Calculated properties

IrAl (CsCl prototype), Σ5 (310)[001] symmetric tilt GB, Mo on Ir site, substituting on the most open Ir site, one solute atom per 0.85 nm² / DFT-r2SCAN (remark: not checked against measurements) / energy of the segregated solute minus that of the solute on a substitutional site in bulk IrAl: -0.03 eV
a-InZnO (In:Zn = 1:1), O atom (bonded to 2 In and 2 Zn at 2.00 to 2.21 Å), defect-free, quenched sample 5 / r2SCAN with semicore states (remark: such values missed their lab check; a learned potential made the glass) / ¹⁷O quadrupole coupling C_Q (eQV_zz/h): 1.27 MHz
polar o-HfO₂ with 6.25% of the cations replaced by La and 1.56% of the O sites left vacant as compensation, (001) film at -1% biaxial strain, one quasi-random Hf30La2O63 cell, uniform polarization reversal with the polar and spacer layers swapping roles / DFT-PBEsol (remark: the same calculation in r2SCAN+rVV10 missed its lab check; real films switch at far lower fields) / intrinsic coercive field from the maximum slope of the switching path, forward: 13.8 MV/cm / intrinsic coercive field for backward switching, from the steepest slope of the energy path: 7.8 MV/cm
(101̄0) face of GaN whose topmost Ga atoms each carry one NH₂ and whose topmost N atoms each carry one H, band of the antisymmetric deformation of CH3 bonded to Si (6 modes per cell) at the reacting site after the step N-H* + SiMe3(NMe2) → N-SiMe3* + HNMe2, 1.0 nm² cell / DFT-PBEsol (remark: not checked against measurements; another conformer than in r2SCAN+rVV10; the product may have lower forms; rough, from few k-points) / in-plane IR intensity per cell (x + y): 18 km/mol
hydroxylated bixbyite-type In₂O₃(111), 3.4 bridging OH/nm², etch step *In + *OH + HF(g) + HF(g) → *In-F + HF(g) + H2O(g) (HF turning OH into H2O, with a second HF as the proton's relay), 1.78 nm² cell / r2SCAN+rVV10 (remark: the saddle covers only a later part of the step; the saddle may be that of another motion) / transition-state O-In bond length, longer of the two bonds broken: 4.22 Å / lower bound for the imaginary wavenumber at the transition state: 249 cm^-1
alpha-quartz GeO₂ (P3₁21), Pt interstitial defect / r2SCAN with HSE06 band edges (remark: a lower state may be missing; an unsure finite-size correction; a charge may not be stable; such peaks were too low in GaN) / emission peak energy for radiative hole capture in charge state +1: 0.98 eV
the reaction CH3* → CH2* + H* on Al-terminated Al3Ta(110) precovered with 8.6 CH3 per nm², 1.4 nm² cell / rev-vdW-DF2 (remark: this method missed its lab check on clean surfaces' barriers; the layer has a lower arrangement that the search missed; the layer rearranges into a higher form than its reference, and a lower one may exist; a lower path, on which other bonds change too, may exist; the barrier may be too low, as DFT didn't follow the whole path) / activation energy (E_a) relative to the adsorbed reactant state: 0.79 eV / transition-state destabilization relative to the clean surface, both energies referenced to the gas (positive = less stable): 0.55 eV
α-Al2O3 (R-3c), Ga on Al's site next to a vacancy of O, net spin 0 μB at charge 0 and 1 μB at charge -1 / DD-r2SCAN (remark: such values missed their lab check) / Franck–Condon shift d_FC in charge state 0, from the geometry of charge state -1: 1.76 eV / dimensionless Huang–Rhys coupling constant S for the defect relaxing in charge state 0 from its charge -1 geometry: 41 / effective mode energy in charge state 0, one-dimensional 0/-1 configuration coordinate: 37 meV / Franck–Condon shift d_FC in charge state -1, from the geometry of charge state 0: 1.63 eV / dimensionless Huang–Rhys coupling constant S for the defect relaxing in charge state -1 from its charge 0 geometry: 39 / effective mode energy in charge state -1, one-dimensional 0/-1 configuration coordinate: 35 meV